DFT-PBE run on Zr2TiSiO8 (Cmmm) (remark: doubtful) finished: effective mass of electrons = 1.60 m₀
DFT (LDA) run on LaB6 (Pm-3m) finished: electronic DOS in a window of about ±0.2 eV centered on the Fermi energy = 0.132 states/eV per atom
DFT (LDA) run on HfZrTi₂N₂ (P2₁, monoclinic) finished: electronic DOS in a window of about ±0.4 eV centered on the Fermi energy = 0.538 states/eV per atom
DFT-PBE run on Ni4TiSi3 (R3) finished: electronic DOS in a window of about ±0.2 eV centered on the Fermi energy = 0.669 states/eV per atom
revPBE run on PbBF₄I (F4̄3m, cubic) finished: direction-averaged hole mass mh (harmonic mean) = 1.616 m₀
PBE+D3(BJ) run on VSn₂S₃Se₃ (P3m1, trigonal), uniaxially strained by -3.6% along [11̄00], zero transverse strain finished: mean distance to the closest neighbouring atom = 2.533 Å, shortest S–X distance (X in the first shell) = 2.527 Å, maximum first-shell bond length around sulfur = 2.564 Å
DFT-PBEsol run on HfWN₂ (P6̄m2, hexagonal) finished: V/N = 10.8 Å^3/atom
DFT (LDA) run on cubic VFeSb, using the NbFeSb cell parameters finished: theoretical electronic band gap = 0.26 eV